r2SCAN+rVV10 shifted to the HSE06 gap run on ruthenium tetrabromide (RuBr4) [P2/m, no. 10] finished: refractive index n (λ → ∞) = 2.89, ε_inf = 8.34, real refractive index (589 nm) = 2.74, long-wavelength refractive-index anisotropy = 0.627, birefringence (λ = 589 nm) = 0.703, direct absorption onset at α = 1 μm⁻¹ = 1.56 eV